Calculated properties

| formula | symmetry | case | functional | volume per atom [Å3/atom] |
|---|---|---|---|---|
| PtSSb | P2_13 | - | DFT-PBEsol | 19.6 |
| GaIn5P3Sb3 | P3m1 | - | SevenNet-0 (machine-learned potential) | 30.3 |
| IrAuCu4 | Pmmm | - | DFT-PBEsol | 12.8 |
| Pb6SSe2Te3 | C2/m | - | PET-MAD-S 1.6 (machine-learned potential) | 31.8 |
| ordered Ti1.5Zr0.5BiP | P-6m2 | at 5 GPa | MACE-MPA-0 (machine-learned potential) | 18.8 |
| Bi2GaSbTe6 | Pm | - | DFT (LDA) | 30.8 |
| Rh8Zr | I4/mmm | - | GFN1-xTB (tight binding) | 15.6 |
| AuPd5Sb3 | P6_3/mcm | at 2.5 GPa | vdW-DF2 | 20.1 |
| Ga3Li | Cmmm | - | DFT-r2SCAN | 16.4 |
| Br4GeK2 | I4/mmm | - | PBE0 | 35.7 |
| CoTa | P4/mmm | - | DFT-r2SCAN | 13.8 |
| BaHgPb | P6_3/mmc | - | SevenNet-0 (machine-learned potential) | 36.2 |